Simulation summary

Task: estimate the HSE06 result for HfTiGe (P-62m) (remark: doubtful: it includes the strain energy of another functional's geometry).
Answer: formation enthalpy -0.77 eV per atom

Q: What does HSE06+D3(BJ) give for ordered GaTe₀.₅Se₀.₁₂₅S₀.₃₇₅ (Pm)?
A: The calculated largest gap near EF is 1.357 eV and the calculated occupied-unoccupied gap is 1.357 eV.

Q: What does PET-OMat-S (machine-learned potential) give for the (110) surface of Cs2Ni3Te4 (Fmmm) (8.5 Å film)?
A: The surface energy per unit area is 0.48 J m⁻².

Task: estimate the SCAN result for the (010) face of ordered BaSe₀.₅Te₀.₅ (Pmmn) (16.9 Å slab).
Answer: electron affinity χ 2.39 eV